With DD-r2SCAN, we obtain for the point defect Hg(C) in cubic diamond (C) (in its lowest form at each charge) (remark: the spin is unsure) a lowest eigenvalue of the elastic dipole tensor in charge state 0 (positive for lattice expansion) of 43.8 eV, an intermediate principal elastic dipole component, charge 0 (sign convention: positive = expansive) of 44.2 eV and a maximum eigenvalue of the elastic dipole tensor P_ij for q = 0 (positive = expansive) of 60.0 eV.

Calculations on the transition state in the aqueous cleavage of the Si-O bond of Si(CH3)2-O in the ring Si(CH3)2O(SiH2O)2 (a cluster model of a low-k organosilicate) by acid hydrolysis with H3O⁺ (3 further explicit waters, etchant at 1 mol/L, direct path with no adduct; at this point: Si-O forms, Si-O breaks and 2 H transfers) with B3LYP-D4/C-PCM yield a Si–O distance to the leaving group of 1.902 Å, an imaginary frequency magnitude of 495 1/cm, a length of the forming Si–O bond of 2.127 Å and an attack angle relative to the bond to the leaving group of 177 degrees.